Calculated properties

We ran SevenNet-0+D3(BJ) (machine-learned potential) on trigonal Ba3ZrSn2O9 (barium zirconium tin oxide) (space group P-3m1, #164) and found that its elastic stiffness c44 is 88.62 GPa.

When rhombohedral AgBiO2 (silver bismuth oxide) (space group R-3m, #166) is calculated with LDA, the cell volume per atom is 17.7 Å^3/atom.